First-principles data

lanthanum replacing hafnium paired with a vacancy of oxygen at the 180-degree domain wall on (100) in polar orthorhombic (Pca21) HfO2, with the tetragonal pattern reversed and the polar layers in register, charge +1, defect at (0, 0, 0) and (-0.25, -0.25, -0.25) of the non-polar parent's cell, 3-fold O site, one defect per 51 Å² of wall
functional: r²SCAN+rVV10
remark: not checked against measurements; the defect changes its form as the wall passes; uncorrected for its images' field, which can attract the wall
size of its energy difference between the two domains: 1.634 eV

Si dopant on the Hf site at the 180° (010) domain wall in orthorhombic Pca2_1 Hf0.5Zr0.5O2, with the tetragonal pattern kept and the polar layers in register, cations ordered in planes that alternate along c, at -2% biaxial strain across the polar axis, charge 0, defect at (0, 0, 0) of the non-polar parent's cell, one defect per 53 Å² of wall
functional: LDA on r²SCAN+rVV10 geometries
remark: not checked against measurements
size of its energy difference between the two domains: 0.006 eV

Al in place of Hf paired with a vacancy of O at the 180° domain wall on (100) in polar orthorhombic (Pca21) HfO2, with the tetragonal pattern reversed and the polar layers in register, charge +1, defect at (0, 0, 0) and (0.25, -0.25, 0.25) of the non-polar parent's cell, 3-fold O site, one defect per 51 Å² of wall
functional: HSE06 on r²SCAN+rVV10 geometries
remark: not checked against measurements; the defect changes its form as the wall passes; uncorrected for its images' field, which can attract the wall
size of its energy difference between the two domains: 0.017 eV

vacancy of oxygen at the 180-degree domain wall on (010) in polar orthorhombic (Pca21) HfO2, with the tetragonal pattern kept and the polar layers in register, charge +2, defect at (0.25, 0.75, 0.25) of the non-polar parent's cell, 3-fold O site, one defect per 53 Å² of wall
functional: r²SCAN on r²SCAN+rVV10 geometries
remark: not checked against measurements; uncorrected for its images' field, which can attract the wall
size of its energy difference between the two domains: 0.020 eV

yttrium replacing hafnium paired with a vacancy of oxygen at the 180-degree domain wall on (010) in polar orthorhombic (Pca21) HfO2, with the tetragonal pattern kept and the polar layers in register, charge +1, defect at (0, 0, 0) and (0.25, -0.25, -0.25) of the non-polar parent's cell, 3-fold O site, one defect per 53 Å² of wall
functional: HSE06 on r²SCAN+rVV10 geometries
remark: not checked against measurements; uncorrected for its images' field, which can attract the wall; the defect changes its form as the wall passes
size of its energy difference between the two domains: 0.073 eV

La dopant on the Hf site at the 180° (110) domain wall in orthorhombic Pca2_1 Hf0.5Zr0.5O2, with the tetragonal pattern reversed and the polar layers in register, cations ordered in planes that alternate along c, charge -1, defect at (0, 0, 0) of the non-polar parent's cell, one defect per 74 Å² of wall
functional: PBEsol on r²SCAN+rVV10 geometries
remark: not checked against measurements; uncorrected for its images' field, which can attract the wall
size of its energy difference between the two domains: 0.001 eV

Zr in place of Hf at the 180° domain wall on (100) in polar orthorhombic (Pca21) Hf0.5Zr0.5O2, with the tetragonal pattern kept and the polar layers in register, cations ordered in planes that alternate along c, charge 0, defect at (0, 0, 0) of the non-polar parent's cell, one defect per 51 Å² of wall
functional: r²SCAN+rVV10
remark: not checked against measurements
size of its energy difference between the two domains: 0.001 eV

Al in place of Hf paired with a vacancy of O at the head-to-tail 90° domain wall on (011) in polar orthorhombic (Pca21) Hf0.5Zr0.5O2, a twin that exchanges b and c, by the operation (a,c,b), cations ordered in planes that alternate along a, charge +1, defect at (0, 0, 0) and (0.25, -0.25, -0.25) of the non-polar parent's cell, 3-fold O site, one defect per 75 Å² of wall
functional: PBEsol on r²SCAN+rVV10 geometries
remark: not checked against measurements; the periodic cell distorts the wall's potential step; uncorrected for its images' field, which can attract the wall
size of its energy difference between the two domains: 0.000 eV

yttrium replacing hafnium paired with a vacancy of oxygen at the 180-degree domain wall on (010) in polar orthorhombic (Pca21) Hf0.5Zr0.5O2, with the tetragonal pattern kept and the polar layers in register, cations ordered in planes that alternate along c, charge +1, defect at (0, 0, 0) and (0.25, -0.25, -0.25) of the non-polar parent's cell, 3-fold O site, one defect per 53 Å² of wall
functional: LDA on r²SCAN+rVV10 geometries
remark: not checked against measurements; uncorrected for its images' field, which can attract the wall; the defect changes its form as the wall passes
size of its energy difference between the two domains: 0.052 eV

yttrium replacing zirconium paired with a vacancy of oxygen at the 180-degree domain wall on (010) in polar orthorhombic (Pca21) ZrO2, with the tetragonal pattern reversed and the polar layers in register, which is locally Pbca, charge +1, defect at (0, 0, 0) and (0.25, -0.25, -0.25) of the non-polar parent's cell, 3-fold O site, one defect per 54 Å² of wall
functional: HSE06 on r²SCAN+rVV10 geometries
remark: not checked against measurements; the defect partly reverses its neighbours; the defect changes its form as the wall passes; uncorrected for its images' field, which can attract the wall
size of its energy difference between the two domains: 0.150 eV